First-principles data

gallium phosphide, S_P–V_Ga, charge 0, spin 1, about C3v symmetry, nucleus: P with 4 Ga at 2.36 to 2.37 Å, 3.91 Å from the atom with the most spin, mean of 3 alike / r2SCAN on HSE06 geometries (remark: the isotropic part lacks core polarization) / ³¹P isotropic hyperfine interaction a_iso: 13.6 MHz / ³¹P anisotropic hyperfine coupling constant b (A∥ = a + 2b): 6.60 MHz